| crystal | symmetry | theory | birefringence at the HSE06 level | HSE06 refractive index | experiment |
|---|---|---|---|---|---|
| LaYO2(O2) | Cm | HSE06, on the structure from r²SCAN, of the electrons alone, at long wavelengths | 0.097 | 1.940 | - |
| scandium sesquiselenide | No. 62 | HSE06, on the structure from r²SCAN+rVV10, of the electrons alone, at long wavelengths | 0.134 | 2.998 | - |
| rock-salt BaO | Fm-3m | HSE06, on the structure from r²SCAN+rVV10, of the electrons alone, at long wavelengths | 0.000 | 1.918 | refractive index = 1.98 (at 589.3 nm, 293 K) |
| Th2S3-type dititanium trioxide | No. 62 | HSE06, on the structure from r²SCAN, of the electrons alone, at long wavelengths | 1.495 | 3.653 | - |
| Ti(SeO₃)₂ | No. 14 | HSE06, on the structure from r²SCAN, of the electrons alone, at long wavelengths | 0.209 | 2.003 | - |
| tetragonal silver gallium disulfide | - | HSE06, on the structure from r²SCAN, of the electrons alone, at long wavelengths | 0.054 | 2.394 | size of the birefringence = 0.053 (single crystal, negative (ne < no)), refractive index = 2.4 (chalcopyrite, mid-infrared) |
| HfSnO₄ | No. 13 | HSE06, on the structure from r²SCAN, of the electrons alone, at long wavelengths | 0.052 | 2.003 | - |
| ScInSe₃ | No. 36 | HSE06, on the structure from r²SCAN+rVV10, of the electrons alone, at long wavelengths | 0.520 | 2.744 | - |
| Gd₃In₅O₁₂ | No. 230 | HSE06, on the structure from r²SCAN, of the electrons alone, at long wavelengths | 0.000 | 1.996 | - |
| BaLaGaO4 | P212121 | HSE06, on the structure from r²SCAN, of the electrons alone, at long wavelengths | 0.021 | 1.960 | - |
| BiScSe₃ | No. 11 | HSE06, on the structure from r²SCAN+rVV10, of the electrons alone, at long wavelengths | 0.507 | 3.100 | - |
| CoSb2-type iridium dinitride | - | HSE06, on the structure from r²SCAN, of the electrons alone, at long wavelengths | 0.534 | 3.680 | - |
| ScGaO3 | P63/mmc | HSE06, on the structure from r²SCAN, of the electrons alone, at long wavelengths | 0.042 | 1.957 | - |
| CaAs₂O₆ | No. 162 | HSE06, on the structure from r²SCAN, of the electrons alone, at long wavelengths | 0.168 | 1.799 | refractive index = 1.629 (at 589 nm, least principal value) |
| Ca₄TiN₄ | No. 2 | HSE06, on the structure from r²SCAN, of the electrons alone, at long wavelengths | 0.066 | 2.294 | - |
| NaLaMgWO6 | C2/m | HSE06, on the structure from r²SCAN, of the electrons alone, at long wavelengths | 0.083 | 1.971 | - |
| MgSb₂Te₄ | No. 166 | HSE06, on the structure from r²SCAN+rVV10, of the electrons alone, at long wavelengths | 0.949 | 4.110 | - |
| ZnAlAsS | No. 160 | HSE06, on the structure from r²SCAN+rVV10, of the electrons alone, at long wavelengths | 0.025 | 2.558 | - |
| vaterite-type gadolinium orthoborate | No. 15 | HSE06, on the structure from r²SCAN, of the electrons alone, at long wavelengths | 0.015 | 1.822 | GdBO3 (phase not stated): refractive index = 1.822 (at 589 nm, middle principal value) |
| thorite (thorium(IV) silicate) | - | HSE06, on the structure from r²SCAN, of the electrons alone, at long wavelengths | 0.059 | 1.833 | refractive index = 1.8 (thorite, at 589 nm, anisotropic crystal) |
| caesium cadmium triiodide | No. 194 | HSE06, on the structure from r²SCAN+rVV10, of the electrons alone, at long wavelengths | 0.030 | 1.950 | - |
| La₃ScO₆ | No. 148 | HSE06, on the structure from r²SCAN, of the electrons alone, at long wavelengths | 0.032 | 1.953 | - |
| chalcopyrite CuBSe₂ | - | HSE06, on the structure from r²SCAN+rVV10, of the electrons alone, at long wavelengths | 0.020 | 2.797 | - |
| BaZn₂O₃ | No. 71 | HSE06, on the structure from r²SCAN, of the electrons alone, at long wavelengths | 0.004 | 2.019 | - |
| CuAu-ordered Ga₂SbAs | - | HSE06, on the structure from r²SCAN+rVV10, of the electrons alone, at long wavelengths | 0.031 | 3.558 | - |
| chalcopyrite CGSe | - | HSE06, on the structure from r²SCAN+rVV10, of the electrons alone, at long wavelengths | 0.007 | 2.782 | size of the birefringence = 0.007 (ne > no), refractive index = 2.72 (chalcopyrite) |
| Ge2TeSe2 | Cc | HSE06, on the structure from r²SCAN+rVV10, of the electrons alone, at long wavelengths | 0.529 | 2.556 | - |
| ScSbS₃ | No. 62 | HSE06, on the structure from r²SCAN+rVV10, of the electrons alone, at long wavelengths | 0.222 | 2.742 | - |
| polonium(IV) oxide | No. 225 | HSE06, on the structure from r²SCAN+rVV10, of the electrons alone, at long wavelengths | 0.000 | 2.643 | - |
| tialite (dialuminium titanium pentaoxide) | - | HSE06, on the structure from r²SCAN+rVV10, of the electrons alone, at long wavelengths | 0.094 | 1.901 | refractive index = 2.025 (at 589 nm, least principal value) |
| BaCaGa4O8 | Imm2 | HSE06, on the structure from r²SCAN, of the electrons alone, at long wavelengths | 0.041 | 1.782 | - |
| orthorhombic dibarium silicate | - | HSE06, on the structure from r²SCAN+rVV10, of the electrons alone, at long wavelengths | 0.027 | 1.804 | refractive index = 1.83 (at 589 nm, greatest principal value) |